Simulation summary

r²SCAN predicts that Al7Cu5Eu in No. 44 has a density of states at the Fermi level of 0.29 per eV per atom.
r²SCAN gives Ga5Ru6Sc in No. 65 a number of electrons in occupied 4p states per Ga atom of 2.1 and an occupied Ga 4p band center relative to the Fermi level of -3.62 eV.
r²SCAN predicts that La2In8Sn in P4/mmm has a lightness (L*) of 88, a CIE a* of 0.00, a b* value of 2 and a C* (CIELAB color) of 2.
r²SCAN predicts that LaRhPdSb2 in P4/nmm has an average partial charge on lanthanum by Bader partitioning of 1.60 e, an average partial charge on rhodium by Bader partitioning of -0.92 e, an average partial charge on palladium by Bader partitioning of -0.61 e and an average partial charge on antimony by Bader partitioning of -0.03 e.